Simulation summary

Calculations on PH3 adsorbed on Si(100)-(2×1):H with one H per dimer atom (A = 1.18 nm² per cell) with r2SCAN+rVV10 yield a shortest distance from the molecule's P to the surface's H of 2.86 Å.